## Ge3SiC4 (space group No. 187), +2% axial strain in the [11-20] direction
r2SCAN+rVV10 results
conduction-band effective mass: 0.37 m₀

## Li5PS4Cl2 (space group Amm2), -1.5% uniaxial strain along [010]
DFT (PBEsol) results
conduction-band effective mass: 1.21 m₀

## Al2GaPAs2 (space group No. 44), strained +6.75% in shear between [100] and [001]
rev-vdW-DF2 results
remark: doubtful
conduction-band effective mass: 0.20 m₀

## SrCaS2O8 (space group No. 148)
HSE06 hybrid DFT results
conduction-band effective mass: 0.48 m₀

## C18H10Cl2O2S2 (space group No. 2)
r2SCAN+D3(BJ) results
remark: doubtful
conduction-band effective mass: 5.47 m₀

## Bi4SeSTe4 (space group No. 12), C2/m ordering, 100% unlike pairs
r2SCAN+D3(BJ) results
conduction-band effective mass: 0.20 m₀

## CaClI (space group No. 12)
r2SCAN+D3(BJ) results
remark: doubtful
conduction-band effective mass: 0.80 m₀

## β-krypton difluoride, at 2 GPa
mTASK results
remark: doubtful
conduction-band effective mass: 1.53 m₀

## C5H10N10S2 (space group No. 2)
r2SCAN+D3(BJ) results
remark: doubtful: two programs disagree under rVV10
conduction-band effective mass: 2.85 m₀

## CsKI2O6 (space group Pm)
vdW-DF-cx results
conduction-band effective mass: 0.61 m₀

## CH4N2Se (space group No. 18)
r2SCAN+D3(BJ) results
conduction-band effective mass: 1.23 m₀

## AgCdAsS4 (space group No. 82)
DFT-LDA results
conduction-band effective mass: 0.27 m₀

## Sn2SeTe (space group Cm), on the lattice of Pb2SeTe
r2SCAN+rVV10 results
conduction-band effective mass: 0.22 m₀

## Hf2GeSiO8 (space group No. 82)
DFT (PBEsol) results
conduction-band effective mass: 1.21 m₀

## lead zinc sulfide (Pb3Zn2S5) (space group No. 160)
r2SCAN+rVV10 results
conduction-band effective mass: 0.44 m₀

## SiH2Br2 (space group No. 15), at 6 GPa
rVV10 results
conduction-band effective mass: 0.44 m₀

## CH7Ga3O (space group No. 2), -2.4% (010) biaxial strain
HSE06+D3(BJ) results
remark: doubtful
conduction-band effective mass: 1.01 m₀

## Ag2SiS3 (space group No. 14), +2% axial strain in the [010] direction
DFT (PBEsol) results
conduction-band effective mass: 0.23 m₀

## C13H9BrN2O2Te (space group No. 14)
HSE06+D3 results
conduction-band effective mass: 4.22 m₀

## carbon disulphide (space group No. 136)
HSE12s results
remark: doubtful
conduction-band effective mass: 1.06 m₀

## cesium magnesium zinc arsenide (CsMg2Zn2As3) (space group No. 47)
DFT-LDA results
conduction-band effective mass: 0.11 m₀

## Ca3In3Si2TaO14 (space group No. 150), using the Ca3Ga3Si2TaO14 cell parameters
HSE06 hybrid DFT results
conduction-band effective mass: 0.54 m₀

## Xe (space group Im-3m), +3.6% shear strain between [001] and [110]
rVV10 results
conduction-band effective mass: 0.36 m₀

## MgK2SiTeSe3 (space group No. 8), using the MgTl2SiTeSe3 cell parameters
AK13 results
conduction-band effective mass: 0.68 m₀